First-principles data

compound, symmetry, system, functional, result
Gd2YPt2CuIn3, Amm2, 155Gd Mössbauer spectrum, r²SCAN, Gd Mössbauer isomer shift with respect to a source in SmPd3 0.36 mm/s; nuclear quadrupole coupling constant of gadolinium 4.46 mm/s; electric field gradient (EFG) Vzz at gadolinium nuclei 10.1 ×10²¹ V/m²; electric field gradient asymmetry η at the gadolinium nucleus 0.28
Cs2RbGdF6, P21/c, 155Gd Mössbauer spectrum, r²SCAN, Gd Mössbauer isomer shift with respect to a source in SmPd3 0.54 mm/s; nuclear quadrupole coupling constant of gadolinium 0.85 mm/s; electric field gradient (EFG) Vzz at gadolinium nuclei 1.92 ×10²¹ V/m²; electric field gradient asymmetry η at the gadolinium nucleus 0.32
GdIr2, "Fd-3m, cubic", 155Gd Mössbauer resonance, r²SCAN, Gd Mössbauer isomer shift with respect to a source in SmPd3 0.32 mm/s; nuclear quadrupole coupling constant of gadolinium 0.00 mm/s
GdZnPO, "R-3m, rhombohedral", 155Gd Mössbauer resonance, r²SCAN, Gd Mössbauer isomer shift with respect to a source in SmPd3 0.53 mm/s; nuclear quadrupole coupling constant of gadolinium 0.21 mm/s; electric field gradient (EFG) Vzz at gadolinium nuclei 0.47 ×10²¹ V/m²; electric field gradient asymmetry η at the gadolinium nucleus 0.02
RbGdHgSe3, "Cmcm, orthorhombic", 155Gd Mössbauer resonance, r2SCAN+rVV10, Gd Mössbauer isomer shift with respect to a source in SmPd3 0.55 mm/s; nuclear quadrupole coupling constant of gadolinium 3.54 mm/s; electric field gradient (EFG) Vzz at gadolinium nuclei 8.05 ×10²¹ V/m²; electric field gradient asymmetry η at the gadolinium nucleus 0.15
GdTa3O9, "C2/m, monoclinic", 155Gd Mössbauer resonance, r²SCAN, Gd Mössbauer isomer shift with respect to a source in SmPd3 0.61 mm/s; nuclear quadrupole coupling constant of gadolinium 7.54 mm/s; electric field gradient (EFG) Vzz at gadolinium nuclei 17.1 ×10²¹ V/m²; electric field gradient asymmetry η at the gadolinium nucleus 0.46
GdRu2Si2, "I4/mmm, tetragonal", 155Gd Mössbauer resonance, r²SCAN, Gd Mössbauer isomer shift with respect to a source in SmPd3 0.46 mm/s; nuclear quadrupole coupling constant of gadolinium -8.51 mm/s; electric field gradient (EFG) Vzz at gadolinium nuclei -19.3 ×10²¹ V/m²; electric field gradient asymmetry η at the gadolinium nucleus 0.00
FrGdSe4, "P4/nbm, tetragonal", 155Gd Mössbauer resonance, r2SCAN+rVV10, Gd Mössbauer isomer shift with respect to a source in SmPd3 0.58 mm/s; nuclear quadrupole coupling constant of gadolinium 1.50 mm/s; electric field gradient (EFG) Vzz at gadolinium nuclei 3.41 ×10²¹ V/m²; electric field gradient asymmetry η at the gadolinium nucleus 0.00